Calculated properties

With DFT (r2SCAN), we obtain for Cu4Zn2Ge2S4Te3Se (P1) a mean electron mass of 0.09 m_e. With AM05, we obtain for monoclinic Co2NiPtCu6 (Pm) (remark: doubtful: it includes the strain energy of another functional's geometry) an energy of mixing from CoNiCu3 and CoPtCu3 in the R3m structure of -20.30 meV/atom. Calculations on a neutral gallium vacancy (V_Ga) (next to 2 As and 2 P) in monoclinic InGa2PAs2 (Cm) (36-atom host supercell, chemical potentials taken from the elemental phases) with MACE-MPA-0 (machine-learned potential) yield a defect formation energy of 2.43 eV. Calculations on monoclinic MgPd2Ag6(0 0 1) surface (C2/m) (d_slab = 18.0 Å) with DFT (r2SCAN) yield a work function of 4.32 eV.